{"formula": "AuAl", "sg": "Pnma", "case": "(100) surface, 6.2 Å film", "xc": "r2SCAN+SOC", "D(E) averaged from about 0.2 eV below to about 0.2 eV above E_F [states/eV per atom]": 0.387}
{"formula": "h-BaO₃Ti", "case": "S_O defect (site 1 of 2), 1 in 18", "xc": "DD-RSH-CAM", "calculated widest band gap in the vicinity of the Fermi level [eV]": 2.792, "calculated electronic gap between occupied and empty levels [eV]": 2.792, "observed": "undoped BaO3Ti (tetragonal, P4mm): band gap = 3.3 eV"}
{"formula": "ordered Si₀.₅Ge₀.₅", "sg": "P2₁, no. 4", "xc": "MACE-MPA-0 (machine-learned potential)", "volume per atom [A^3/atom]": 20}
{"formula": "AlTi₂", "sg": "I4/mmm, no. 139", "xc": "DFT-r2SCAN", "D(E) averaged from about 0.4 eV below to about 0.4 eV above E_F [states/eV per atom]": 0.763}
{"formula": "Ti2VFe", "sg": "P4/mmm", "xc": "DFT (LDA)", "D(E) averaged from about 0.4 eV below to about 0.4 eV above E_F [states/eV per atom]": 1.144}
{"formula": "GaNTa₃", "sg": "Cmcm, no. 63", "xc": "DFT-PBEsol", "K_0 [GPa]": 245}
{"formula": "La₂PdRh₂", "sg": "P4/mbm, no. 127", "case": "(101) slab, 6.9 Å film", "xc": "MS-B86bl", "E_vac − E_F [eV]": 2.6}
{"formula": "GaGe₅Mn₆Sc", "sg": "P6̄m2, no. 187", "case": "neutral V_Ge defect (site 1 of 4), 39-atom cell", "xc": "DFT (LDA)", "remark": "doubtful", "net spin magnetisation per cell [μB]": 32.01}